Calculations on C14H10N4S4 (No. 12) with DFT-LDA yield a near-Fermi-level density of states (DOS, window half-width ≈ 0.4 eV) of 0.174 states/eV per atom.
With rVV10, we obtain for NbW2MoSe8 (No. 156) a near-Fermi-level density of states (DOS, window half-width ≈ 0.4 eV) of 0.257 states/eV per atom, a Hill shear modulus of 29.34 GPa, an E_VRH of 73.60 GPa, a stiffness matrix element C11 of 159.1 GPa, a stiffness matrix element C12 of 42.26 GPa and a stiffness matrix element C13 of 13.92 GPa.
With HSE12s, we obtain for FeCu12In3 (No. 123) (+4.5% uniaxial strain along [100]) a near-Fermi-level density of states (DOS, window half-width ≈ 0.4 eV) of 0.233 states/eV per atom, a near-EF spin polarization of -8.58 % and a largest local magnetic moment (spin contribution) of 3.564 μ_B.
With HSE06+D3(BJ), we obtain for Nb2SSeTe2 (No. 156) (P3m1 order with 4% unlike pairs) a near-Fermi-level density of states (DOS, window half-width ≈ 0.4 eV) of 0.593 states/eV per atom.
With MS2, we obtain for CaFeRhP2 (No. 22) (I-4m2 order) a near-Fermi-level density of states (DOS, window half-width ≈ 0.4 eV) of 0.348 states/eV per atom.
Calculations on Ca2Ir2Al7Cd (No. 10) with r2SCAN meta-GGA yield a near-Fermi-level density of states (DOS, window half-width ≈ 0.4 eV) of 0.323 states/eV per atom.
With HSE06 hybrid DFT, we obtain for V5Rh6Ni (No. 71) (-2% uniaxial strain along [100]) a near-Fermi-level density of states (DOS, window half-width ≈ 0.4 eV) of 0.560 states/eV per atom, a strain energy per atom of 3.160 meV atom⁻¹ and a uniaxial stress (tension positive) of -3.502 GPa.
With r2SCAN meta-GGA, we obtain for FeCoB2 (No. 1) (remark: doubtful) a near-Fermi-level density of states (DOS, window half-width ≈ 0.4 eV) of 0.500 states/eV per atom, a near-EF spin polarization of -24.14 % and a largest local magnetic moment (spin contribution) of 1.248 μ_B.
Calculations on Y4AsSb2Se (No. 74) (Imma order with 62% unlike pairs) with HSE06 hybrid DFT yield a near-Fermi-level density of states (DOS, window half-width ≈ 0.4 eV) of 0.221 states/eV per atom.
With DFT (PBEsol), we obtain for ScPd2Ni (P4/mmm) (spins alternating (001) planes) a near-Fermi-level density of states (DOS, window half-width ≈ 0.4 eV) of 0.944 states/eV per atom, a largest local magnetic moment (spin contribution) of 0.000 μ_B and an E − E(FM start) of 0.31 meV per Ni atom.
Calculations on NbMoAs4 (No. 10) with r2SCAN meta-GGA yield a near-Fermi-level density of states (DOS, window half-width ≈ 0.4 eV) of 0.337 states/eV per atom.
With HSEsol, we obtain for PtNi3Cu2 (No. 164) a near-Fermi-level density of states (DOS, window half-width ≈ 0.4 eV) of 0.238 states/eV per atom, a near-EF spin polarization of -9.50 % and a largest local magnetic moment (spin contribution) of 0.991 μ_B.
With HSE12s, we obtain for Fe2CoNiGe8 (No. 71) (-0.8% biaxial strain in the (010) plane) a near-Fermi-level density of states (DOS, window half-width ≈ 0.4 eV) of 0.202 states/eV per atom, a near-EF spin polarization of -11.10 % and a largest local magnetic moment (spin contribution) of 2.049 μ_B.
Calculations on Pd5Bi (No. 67) (+2.25% uniaxial strain along [100]) with r²SCAN-L yield a near-Fermi-level density of states (DOS, window half-width ≈ 0.4 eV) of 0.749 states/eV per atom.
With HSE12s, we obtain for Sc4TaNbCo6 (No. 139) a near-Fermi-level density of states (DOS, window half-width ≈ 0.4 eV) of 0.440 states/eV per atom, a near-EF spin polarization of 20.33 % and a largest local magnetic moment (spin contribution) of 1.876 μ_B.
Calculations on Ta2Ni5Pd5 (No. 47) (-2% uniaxial strain along [010]) with r2SCAN meta-GGA yield a near-Fermi-level density of states (DOS, window half-width ≈ 0.4 eV) of 0.740 states/eV per atom, a strain energy per atom of 2.913 meV atom⁻¹ and a uniaxial stress (tension positive) of -3.406 GPa.